1. MgBa2P2 (space group Cmc21, orthorhombic): HSE06 + SOC undoped electrical conductivity over relaxation time at 900 K 0.00034 ×10¹⁸ per Ω m s